First-principles data

formula, space group, method, remark, result
orthorhombic Cd₃SeS₂, Cmc2₁, LDA, doubtful: it includes the strain energy of another functional's geometry, mixing enthalpy with respect to P63mc CdS and P63mc CdSe 1.625 meV atom⁻¹
trigonal ordered HfS₁.₅Te₀.₅, P3m1, LDA, -, D(E) averaged from about 0.2 eV below to about 0.2 eV above E_F 0.240 states/eV per atom